Computed values

DFT (r2SCAN) predicts that ScAu6Zn6 (space group Immm) has a DOS at EF of 0.34 per eV per atom. DFT (r2SCAN) predicts that DyNiSn (space group P-62m) has an elastic constant C11 of 181 GPa, an elastic constant C12 of 57.3 GPa, an elastic constant C13 of 77.5 GPa, an elastic constant C33 of 149 GPa and an elastic constant C44 of 71.6 GPa. r2SCAN+rVV10 gives monoclinic NbOBr2Cl (space group #5) an elastic constant C11 of 24.9 GPa, an elastic constant C12 of 6.9 GPa, an elastic constant C13 of 4.6 GPa, an elastic constant C22 of 86.3 GPa, an elastic constant C23 of 10.4 GPa and an elastic constant C33 of 35.7 GPa. DFT (r2SCAN) gives hexagonal Ti3Ni2Zn3 (space group #189) a λ at the reflectance dip of 480 nm and a R_min at the reflectivity dip of 48 %. DFT (r2SCAN) predicts that orthorhombic PaCo5P2 (space group #71) has a local magnetic moment on Pa of -0.19 Bohr magnetons. r2SCAN+rVV10 gives monoclinic Rb3Y2InS6 (space group #12) an energy offset between the first and second valence bands of 0.00 eV. DFT (r2SCAN) gives Sr2Pd3O8 (space group C2/m) a Vzz at the Sr nucleus of -9.81 ×10²¹ V/m², a quadrupole asymmetry parameter for strontium of 0.08, an absolute value of the nuclear quadrupole coupling constant of strontium of 72.3 MHz and a highest Sr NQR frequency of 12.0 MHz. r2SCAN+SOC gives trigonal NaZnScCl6 (space group #163) a valence-band spin splitting of 0.00 meV, a VB spin-splitting coefficient α of 0.00 eV Å, a magnitude of the conduction-band spin splitting of 0.00 meV and a linear spin-splitting coefficient of the conduction band of 0.00 eV Å. r2SCAN+rVV10 predicts that tetragonal Ca3MgTe4 (space group #123) has a mean Ca Bader volume of 14.4 Å³, a mean Mg Bader volume of 7.6 Å³ and a mean Te Bader volume of 48.4 Å³. DFT (r2SCAN) gives MgZnGa (space group P-6m2) an absolute value of the nuclear quadrupole coupling constant of zinc of 20.0 MHz, a highest Zn NQR frequency of 5.99 MHz, a Vzz at the Ga nucleus of 10.1 ×10²¹ V/m², a quadrupole asymmetry parameter for gallium of 0.00, an absolute value of the nuclear quadrupole coupling constant of gallium of 41.8 MHz and a highest Ga NQR frequency of 20.9 MHz. r2SCAN+rVV10 gives monoclinic C14H14CoN8O2 (space group #14) an intralayer electron effective mass of 4.9 m0, a DOS effective mass md* of the conduction band of 6.1 m0, an effective density of states for electrons at room temperature of 3.7e+20 cm⁻³, a spacing of the two lowest conduction bands in the spin channel of the CBM of 0.18 eV, a hole effective mass mp* of 2.9 m0 and an effective mass of holes within the layers of 2.0 m0. r2SCAN+rVV10 predicts that monoclinic TlIrCl6 (space group #5) has a minimum iridium–chlorine bond distance d_min of 2.33 Å and a minimum thallium–chlorine bond distance d_min of 2.63 Å. DFT (r2SCAN) gives tetragonal LaRuGe (space group #139) an interband ε2 at 3 eV of 11 and an interband ε2 at 5 eV of 8.5. DFT (r2SCAN) predicts that Li5RhO4 (space group P2/m) has a number of 4d electrons per rhodium atom in filled states of 7.4, a centroid of the occupied Rh 4d PDOS (E_VBM = 0) of -2.55 eV, a number of 2p electrons per oxygen atom in filled states of 5.3 and a centroid of the occupied O 2p PDOS (E_VBM = 0) of -3.53 eV. DFT (r2SCAN) gives hexagonal Y2Fe3Ru (space group #194) a formation energy of -0.09 eV/atom. r2SCAN+U gives tetragonal CrTaO4 (space group #109) a net magnetization of 0.00 Bohr magnetons per atom.